First-principles data

With r2SCAN, we obtain for TiNbCu4 (Amm2, orthorhombic) ((001) biaxial strain, ε = +1%) a cell volume per atom of 13.6 Å³ per atom.
With LDA, we obtain for Mn6PtNiN2 (P4/mmm, tetragonal) ((001) biaxial strain, ε = +2.4%) a cell volume per atom of 10.2 Å³ per atom.
With PBEsol, we obtain for KLi2AsO4 (I-42m, tetragonal) a cell volume per atom of 12.4 Å³ per atom.
With PET-OMAD-S (machine-learned potential), we obtain for Al2TaPO8 (P2) a cell volume per atom of 9.0 Å³ per atom.